First-principles data

HfO2 (amorphous, 6.7 surface F per nm²), tricarbonyl(trimethylenemethane)ruthenium adsorbed on a full inhibitor layer of butanethiol (bound by BuSH + F* → C4H9S* + HF; 4.2 per nm²), less one molecule per cell,, surface cell area 1.19 nm² by transition-state theory on HSE06-D3(BJ)//r2SCAN+rVV10 (remark: not checked against measurements; one patch of a glass that a learned potential made; the slab has a lower form; with estimated vibrations) → Arrhenius parameter E_a of molecular desorption at 250 °C 0.66 eV, log10[k_des,mol (s⁻¹)] at 150 °C 9.7, log10[k_des,mol (s⁻¹)] at 250 °C 11.2, log10[k_des,mol (s⁻¹)] at 350 °C 12.2
clean TiN(100) surface, reaction [C5H4N]* + Mo(CO)6 → [C5H4N]Mo(CO)5* + CO at a full inhibitor layer of pyridine (bound by pyridine → C5H4N* + ½ H2; 4.5 per nm²), surface cell area 1.78 nm² by rev-vdW-DF2//r2SCAN+rVV10 (remark: not checked against measurements; from a constrained structure, not a true saddle; its electronic state is in doubt) → ΔE‡ (from the adsorbed state) 5.62 eV